| Compound | Symmetry | System | Method | Remark | Result |
|---|---|---|---|---|---|
| an O vacancy with added N near the interface of amorphous HfO2 on monolayer WS2 | - | 1.1 Å into the amorphous HfO2 from interface 1 | HSE06+D3(BJ) | one site in one model; the defect moves or rebonds away from this site; this method missed its lab check | trap level E_t(+3/+1) measured from E_V of the WS2 monolayer 0.30 eV |
| wurtzite aluminium nitride | - | scandium-lithium pair (Sc_Al–Li_Al), charge 0, spin 1, about Cs symmetry, nucleus: N with 3 Al at 1.88 to 1.91 Å and 1 Li at 2.16 Å, with the most spin, mean of 2 alike | r2SCAN on HSE06 geometries | in a test radical the isotropic part was over 25% off the all-electron value | ¹⁴N isotropic hyperfine coupling constant 19.7 MHz; dipolar hyperfine coupling T of ¹⁴N (A∥ = A_iso + 2T) 16.0 MHz |
| threefold-coordinated N with a dangling bond (bonded to three Ga) near the HfO2/GaN(0001) interface | - | 1.2 Å into the GaN from interface 2, the N face, (000-1), of GaN against HfO2, total charge +1, reaction: among the atoms of N-H + H on an anion, a step that breaks N-H and O-H and forms N-H and O-H | HISS | one path at one site in one model; a more direct path may be much lower; not checked against measurements | activation energy of the forward reaction 1.43 eV; E_a,rev 1.44 eV |
| CCHCHCHC* → CCHCHCC* + H* on the Si-terminated Mo5Si3(110) surface | - | - | harmonic transition-state theory on optB88-vdW//rev-vdW-DF2 | the same calculation in rev-vdW-DF2 missed its lab check on barriers; the barrier may be too low, as DFT didn't follow the whole path; a much lower path may exist | log10(k_f/s⁻¹) at 200 °C -0.4; log10(k_f/s⁻¹) at 300 °C 2.2; log10(k_f/s⁻¹) at 400 °C 4.0; log10 of the backward rate constant in site⁻¹ s⁻¹ at 300 °C and unit coverages 3.9 |
| the reaction SiH2I2* → SiHI2* + H* on Si-terminated CoSi2(111) precovered with 1.8 PF3 per nm² | - | 1.12 nm² cell | rev-vdW-DF2 | not checked against measurements | reaction energy at infinite separation of the adsorbed species -0.99 eV |
| isolated Na atom on a single MoTe2 layer | - | - | transition-state theory on PBEsol with r2SCAN+rVV10's prefactor | the same calculation in r2SCAN+rVV10 missed its lab check on barriers | single-path hopping rate in the most favorable direction at 25 °C 8.5e+10 s⁻¹ |
| a single Hf adatom on Mo(211) | - | - | transition-state theory on RPBE with r2SCAN+rVV10's prefactor | the same calculation in r2SCAN+rVV10 missed its lab check on barriers | single-path hopping rate in the second most favourable direction at 25 °C 3.2e-28 s⁻¹; single-path hopping rate in the second most favourable direction at 100 °C 3.5e-20 s⁻¹; single-path hopping rate in the second most favourable direction at 250 °C 5e-11 s⁻¹; single-path hopping rate in the second most favourable direction at 400 °C 6e-06 s⁻¹ |
| N3Ta4 | #139 | interstitial gallium atom, vacancy-ordered rock-salt structure | PBEsol on r2SCAN geometries | not checked against measurements | Ga defect formation energy (reference: elemental bulk Ga) 4.36 eV |
| F2 on non-crystalline HfO2 with 6.7 F per nm² | - | coverage 0.84 per nm², intact | HSE06-D3//r2SCAN+rVV10 | not checked against measurements; partly dissociated, with a bond stretched by over 18%; one small patch, and a learned potential made the glass; the surface is metastable, as it has a lower form; at best metastable, as a reacted form is lower in r2SCAN+rVV10 | E_ads (negative for stable adsorption) 0.21 eV |
| step Ru(acac)2(CO)2* → Ru(CH3C(O)CHC(CH2)O)(acac)(CO)2* + H* on the (0001) face of ruthenium precovered by 23.9 B atoms per nm² | - | 1.59 nm² cell, acac: acetylacetonate | RPBE//rev-vdW-DF2 | the surface itself rearranges; the search may have missed a lower arrangement of the layer | apparent activation energy relative to the gas-phase reactant 1.64 eV; ΔE_TS relative to the clean surface (gas-phase reference for both) 1.06 eV |
| amorphous In-Zn oxide (In:Zn = 1:2) | - | O atom (bonded to 1 In and 3 Zn; 3.24 Å from the defect) at interstitial H (charge -1; as H on metal; nearest metals Zn at 1.8 Å, In at 1.9 Å, In at 2.3 Å, Zn at 2.8 Å and Zn at 3.2 Å) | r2SCAN meta-GGA | such values missed their lab check; a learned potential made the glass; usually not the lowest form at this charge; includes a lasting rearrangement of the glass | oxygen-17 quadrupolar coupling C_Q -1.34 MHz; η (EFG) 0.60 |
| solid Be4(NO3)6O | - | molecular crystal, space group Pa-3, 8 formula units per primitive cell | r2SCAN+rVV10//rev-vdW-DF2 | the same calculation in rev-vdW-DF2 missed its lab check on differences between like compounds; melting and decomposition are ignored | log₁₀(P_sat/Pa) at 25 °C -7.7; log₁₀(P_sat/Pa) at 75 °C -4.1; log₁₀(P_sat/Pa) at 125 °C -1.4; log₁₀(P_sat/Pa) at 175 °C 0.7; T_sub at a vapor pressure of 1 Torr 490 K |
| Li migration along the Σ5 (210)[001] symmetric tilt grain boundary in fcc Rh | - | - | r2SCAN meta-GGA | this method missed its lab check | relative energy of substitutional Li, referenced to the most stable Li state there 0.01 eV; relative energy of the substitutional Li–vacancy pair on Rh sites, referenced to the most stable Li state there 0.83 eV; energy of interstitial or interstitialcy Li above the most favourable Li configuration there 0.00 eV |
| cubic Sc2O3 | Ia-3 | interstitial Ni | r2SCAN meta-GGA | - | QTAIM charge of the Ni atom with the defect in the +4 charge state 1.39 e; QTAIM charge of the Ni atom with the defect in the +3 charge state 1.25 e; QTAIM charge of the Ni atom with the defect in the +2 charge state 1.10 e; QTAIM charge of the Ni atom with the defect in the +1 charge state 0.66 e; QTAIM charge of the Ni atom with the defect in the 0 charge state 0.27 e |
| formation of Co(CH2CHCH)(CO)3* and H* from Co(CH2CHCH2)(CO)3* on the Co/Si-terminated CoSi(100) slab with Cl preadsorbed at an areal density of 6.4 nm⁻² | - | 1.56 nm² cell | harmonic transition-state theory on optB88-vdW//rev-vdW-DF2 | the same calculation in rev-vdW-DF2 missed its lab check on clean surfaces' barriers; the surface itself rearranges; the layer rearranges into a higher form than its reference, and a lower one may exist; the barrier may be too high, as the path starts above the reactants' lowest state; may be too fast, as any rise to the separated fragments isn't counted | log10(k_f/s⁻¹) at 200 °C 7.8; log10(k_f/s⁻¹) at 300 °C 9.1; log10(k_f/s⁻¹) at 400 °C 9.9 |
| GeCl(NH2)3 + NH3 → Ge(NH2)4 + HCl (gas-phase protonolysis) | - | - | r2SCAN-D4//ωB97X-D3(BJ) | - | heat of reaction ΔH at 298 K 65.8 kJ/mol |
| unsupported 6-cation-layer HfO2 (101) slab cleaved from the tetragonal P42/nmc phase | - | indexed on a 3.6 × 3.6 × 5.2 Å cell, bare, doped with 2 Y for Hf and 1 O vacancy per 45 Å² cell, dopants in the second cation layer | r2SCAN+rVV10 | not checked against measurements; the doped film is only metastable | mean change on doping in the bond vectors of cation layer 1, counted from the face near the dopants 0.52 Å; mean change on doping in the bond vectors of cation layer 2, counted from the face near the dopants 0.33 Å; mean change on doping in the bond vectors of cation layer 3, counted from the face near the dopants 0.11 Å; mean change on doping in the bond vectors of cation layer 4, counted from the face near the dopants 0.06 Å; mean change on doping in the bond vectors of cation layer 5, counted from the face near the dopants 0.03 Å; mean change on doping in the bond vectors of cation layer 6, counted from the face near the dopants 0.02 Å |
| the reaction Cu(CF2C(O)CHC(CF3)O)(hfac)* → Cu(CF2C(O)CHC(CF3)O)* + hfac* on Al/Cu-terminated η2-CuAl(001) (axes b < c < a) | - | hfac: hexafluoroacetylacetonate | harmonic transition-state theory on optB88-vdW//rev-vdW-DF2 | the same calculation in rev-vdW-DF2 missed its lab check on barriers; only an estimate, as no saddle converged; further bonds break past the saddle | log10(k_f/s⁻¹) at 200 °C 9.2; log10(k_f/s⁻¹) at 300 °C 9.8; log10(k_f/s⁻¹) at 400 °C 10.3; log10 of the backward rate constant in site⁻¹ s⁻¹ at 300 °C and unit coverages 4.1 |
| NbAl3 (niobium trialuminide) | #139 | scandium substitutional on niobium | r2SCAN meta-GGA | not checked against measurements | defect formation energy of dissolved Sc, chemical potentials fixed by bulk Sc and bulk Nb 0.73 eV |
| amorphous 5:1:6 indium-gallium-zinc oxide | - | O atom (bonded to 3 In; to 2 In and 1 Zn without the defect; 3.91 Å from the defect) at interstitial H (charge +1; as a hydroxyl; nearest metals Zn at 2.4 Å, Zn at 2.4 Å, In at 2.6 Å, Ga at 2.7 Å and In at 2.9 Å) | HSE06 on r2SCAN geometries | such values missed their lab check; a learned potential made the glass; the sign means little, as η is near 1 | oxygen-17 quadrupolar coupling C_Q 2.70 MHz |
| adsorbate-free Cu(111) | - | C atom (bonded to 3 H and O; one of 2 alike) of intact adsorbed SiMe2(OMe)2, coverage 1.14 per nm² | r2SCAN ΔSCF on r2SCAN+rVV10 geometries | its lab check passed, but had no case like this; the hole is probably overscreened in this small cell | BE(C 1s) relative to the Fermi edge with single-line experimental calibration 286.74 eV |
| 8-formula-unit BaZrO3 perovskite supercell with 1 Al substituted for Zr and 1 F for O | - | lowest arrangement found, stress-free, space group P4, pseudocubic axes a ≤ b ≤ c | PBEsol on r2SCAN+rVV10 geometries | not checked against measurements; its symmetry isn't settled | average fluorine Born charge along a -1.41 e; average Born dynamical charge of F along b -1.41 e; mean Z*_cc(F) -2.13 e |
| bare GaSb(110) surface | - | etch step *Ga + *SbH2 + HF(g) → *Ga-F + SbH3(g) (HF turning SbH2 into SbH3; once the site has reacted with 2 HF), 1.58 nm² cell | transition-state theory on HSE06-D3(BJ)//r2SCAN+rVV10 | not checked against measurements; a higher saddle may lie on the way; the products lie above the transition state; the reference surface relaxed to a lower form | log10 of the rate in s⁻¹ at which a free site reacts over the barrier with the gas at 1 Torr, 25 °C -6.1; log10 of the rate in s⁻¹ at which a free site reacts over the barrier with the gas at 1 Torr, 250 °C -2.6; log10 of the rate in s⁻¹ at which a free site reacts over the barrier with the gas at 1 Torr, 600 °C -0.5; base-10 logarithm of the forward rate constant in s⁻¹ at 25 °C, with the adsorbed state as the initial state -3.5; base-10 logarithm of the forward rate constant in s⁻¹ at 250 °C, with the adsorbed state as the initial state 3.1; base-10 logarithm of the forward rate constant in s⁻¹ at 600 °C, with the adsorbed state as the initial state 6.6 |
| the aqueous cleavage of the Si-Ge bond of Si(SiH3)2(OH)-GeH3 (a cluster model of SiGe) by OH⁻ | - | 3 further explicit waters, etchant at 1 mol/L, associative path | ωB97M-V/SMD//B3LYP-D4 | this method missed its lab check; ωB97M-V's barriers for Ge and SiGe are far above those from measured etch rates | ΔE‡_elec(gas) contribution to ΔG‡ (25 °C) 69.2 kJ/mol; continuum solvation contribution to the Gibbs energy of activation at 25 °C -19.0 kJ/mol; zero-point energy contribution to the Gibbs free energy of activation at 25 °C -9.8 kJ/mol; thermal enthalpy part of the Gibbs energy barrier at 25 °C -4.2 kJ/mol; entropy correction (-TΔS) to the Gibbs activation energy at 25 °C 12.3 kJ/mol |
| the aqueous cleavage of the Si-N bond of Si(OPO(OH)2)(OH)2-NHSiH3 (a cluster model of nitride in phosphoric acid) by H2F3⁻ | - | 3 further explicit waters, etchant at 1 mol/L, associative path | PBE0-D3(BJ)/SMD//B3LYP-D4 | this method missed its lab check; the change with temperature is unreliable; ωB97M-V's Si-N barriers are far below those from measured etch rates | log10 k (Eyring, per bond, k in s⁻¹, 80 °C, 1 M etchant) 8.6 |
| thermal-mode ALD W on W(110) (precursor: WOCl4, co-reactant: SiH(CH3)3) | - | doses: 10 Pa for 2 s then 100 Pa for 10 s, with 5 s purges | a mean-field microkinetic model on optB88-vdW//rev-vdW-DF2 (worse than guessing on published processes) | this model missed its lab check; saturation is unsure, as dense layers rebuild the surface; no growth of W, with solid C favoured; that may be false, as this functional puts deposition too far uphill | net growth per cycle (GPC) of W at 100 °C 0.011 atoms/nm²; net growth per cycle (GPC) of W at 200 °C 0.00 atoms/nm²; net growth per cycle (GPC) of W at 300 °C 0.00 atoms/nm²; net growth per cycle (GPC) of W at 400 °C 0.00 atoms/nm² |
| ZrSiO4 with an amorphous structure | - | one H2O molecule, at one cell's bottleneck, in a ring of 4 Zr, 3 Si and 7 O atoms, centred 1.6 Å from the nearest atom of the undisturbed glass, closest contact H to O 1.71 Å | r2SCAN+rVV10 | a learned potential made the glass; for the intact gas, which may also react with the glass | length of the activated jump 2.2 Å; largest net host-atom displacement for the hop across the barrier 1.7 Å; single-hop migration barrier from the shallower site (coarser settings) 0.67 eV; diffusion barrier of that individual hop from its more stable site, with coarser settings 1.45 eV |
| near-interface V_O, SiO2 on Si-strained Si0.75Ge0.25(110) | - | 0.1 Å into the Si0.75Ge0.25 from interface 1, total charge 0, reaction: Si-Si + H2 → Si-H + H-Si | HISS | one path at one site in one model; not checked against measurements | IS energy referenced to the separated reactants, neutral site and gas-phase H2 0.09 eV; saddle-point energy relative to the neutral site and H2 at infinite separation 2.42 eV; energy change from the isolated neutral site and gaseous H2 to the final state -0.27 eV |
| amorphous SiO2 with 4.1 OH/nm² | - | band of the Si-O stretch of OH bonded to Si (mixed with the bend of OH bonded to Si; motion of the slab's own bonds; the higher in wavenumber of 2 such; one mode per cell) at the reacting site before the step O-H* + Si(nPr)(OMe)3 → O-Si(OMe)3* + C3H8, 1.5 nm² cell | r2SCAN+rVV10 | such values missed their lab check in r2SCAN+rVV10; one small patch, and a learned potential made the glass | harmonic frequency ω 1063 cm-1 |
| gaseous Si(iPr)Cl2 | - | name: dichloro(isopropyl)silicon | G0W0@ωB97X-D3(BJ)//ωB97X-D3(BJ) | not checked against measurements | binding energy of occupied level 19, counted from the highest, with levels of like energy grouped 22.7 eV; binding energy of occupied level 20, counted from the highest, with levels of like energy grouped 25.0 eV; binding energy of occupied level 21, counted from the highest, with levels of like energy grouped 25.1 eV; binding energy of occupied level 22, counted from the highest, with levels of like energy grouped 25.8 eV |
| β-Si3N4(0001) functionalized with 6.0 NH2 and 6.0 NH per square nanometer | - | reaction N-H* + Y(MeCp)3 → N-Y(MeCp)2* + MeCpH (first ligand exchange), 1.50 nm² cell | RPBE//r2SCAN+rVV10 | not checked against measurements | reactant E_ad (negative for exothermic adsorption) 0.89 eV; energy of reaction ΔE_r (reactants and products both separated) 1.18 eV; net energy change from isolated reactants to isolated products at the most favorable site examined 1.13 eV; reaction energy ΔE from non-interacting reactants to adsorbed products, desorption not included 1.72 eV; ΔE for desorption of the volatile product -0.53 eV |
| wurtzite GaN alloyed with Mg and Mo at 25% and 8.33% of the cation sites, respectively | - | stress-free, one quasi-random Ga32Mg12Mo4N48 cell, uniform polarization reversal through the layered hexagonal structure | r2SCAN+rVV10 | an electronic state is unsure; a structure has almost no gap, so the k-mesh may be too coarse | theoretical band gap E_g (at the transition state) 0.03 eV |